Computed values

Within r2SCAN+U, infinite-layer LaNiO₂ is found to have an isotropic shear modulus of 72.0 GPa, an isotropic Young's modulus of 187 GPa, an isotropic Poisson's ratio of 0.299, an elastic constant C11 of 319 GPa, an elastic constant C12 of 135 GPa and an elastic constant C13 of 64.7 GPa.

Within B3LYP, perovskite BaSnO₃ is found to have an isotropic shear modulus of 95.1 GPa, an isotropic Young's modulus of 234 GPa, an isotropic Poisson's ratio of 0.232, an elastic constant C11 of 264 GPa, an elastic constant C12 of 86.8 GPa and an elastic constant C13 of 86.8 GPa. In experiments on it, the shear modulus is 99.9 GPa (ceramic, 298 K, 95% dense), the Young's modulus is 244 GPa (cubic, ceramic, 298 K, about 95% dense) and the Poisson's ratio is 0.22 (cubic, ceramic).